Calculated properties

| compound | system | functional | remark | ΔH(298 K) relative to separated reactants [kJ/mol] |
|---|---|---|---|---|
| initial complex formed between IrCl(CO)₂ and SiH₂Cl₂ in the gas phase before the oxidative-addition step that yields IrH(SiHCl₂)Cl(CO)₂ | calculated as a singlet | PBE0-D3(BJ)//ωB97X-D3(BJ) | not checked against measurements | -68.0 |
| the product complex of the gas-phase ligand exchange NbF5 + Zn(C2H5)2 → Nb(C2H5)F4 + Zn(C2H5)F | singlet | r2SCAN-D4//ωB97X-D3(BJ) | not checked against measurements | -64.8 |
| product adduct in the gas-phase ligand-exchange reaction of Rh(CH₂CHCH₂)₃ with SiH(CH₃)₃ to give RhH(CH₂CHCH₂)₂ and Si(CH₂CHCH₂)(CH₃)₃ | calculated as a singlet | r2SCAN-D4//ωB97X-D3(BJ) | not checked against measurements | -23.6 |
| reactant complex of the gas-phase reaction Ru(cyclo[CHCHCHCHN])(EtCp) + Si(OH)(NH2)3 → Ru(cyclo[CHCHCHCHN])(OSi(NH2)3) + EtCpH | singlet; second reactant: a molecular model of a silanol on nitride; surface modeled: silicon nitride; EtCpH: 1-ethylcyclopentadiene | PW6B95-D3(BJ)//ωB97X-D3(BJ) | not checked against measurements | -35.7 |